Computed values

Q: What does LDA give for Au2Pb [Fd-3m] (+2.4% biaxial strain in the (110) plane)?
A: The average in-plane normal stress (+ tensile, − compressive) is 3.306 GPa.

Q: What does PBEsol give for zinc-blende SZn (+2% (111) biaxial strain) (remark: doubtful)?
A: The average in-plane normal stress (+ tensile, − compressive) is 2.895 GPa.